DFT results

r2SCAN+D3(BJ)-ATM predicts that a neutral Ge-site vacancy in Mg3Rh3Ge (R-3m, No. 166) (28-atom cell, from the pure elements) (remark: doubtful: it includes the strain energy of another functional's geometry) has a defect formation energy of 3.7 eV.
HSE06 predicts that La3Pd4Zn4 (C2/m, No. 12) has a DOS within ~0.4 eV of EF of 0.452 states/eV per atom.
rVV10 predicts that a 2D form of SnS (Cmc21, No. 36) (3 layers) has an ionisation energy of 4.7 eV. In experiments on SnS (Pnma), the ionisation energy is 4.71 eV (single crystal, 300 K, XPS).
r2SCAN+SOC gives a neutral Ir vacancy (site 1 of 3) in Ti6WIr5 (Cmmm) (36-atom cell) a DOS within ~0.4 eV of EF of 0.650 states/eV per atom.
PBEsol gives a neutral H interstitial defect in Pb2AsI (R3m, No. 160) (28-atom cell, from the pure elements) a defect formation energy of 0.5 eV.
PBEsol predicts that CsSnSb (P63mc, No. 186) (remark: without LO-TO splitting) has a top zone-centre optical mode of 165 cm⁻¹.
HSE06 gives MgNi2Si2 (I4/mmm) a computed band-gap energy of 0.0 eV.
r2SCAN predicts that a Pb-for-Bi substitution in Mg2InBi (P4/mmm, No. 123) (1 in 8) has a DOS within ~0.4 eV of EF of 0.353 states/eV per atom.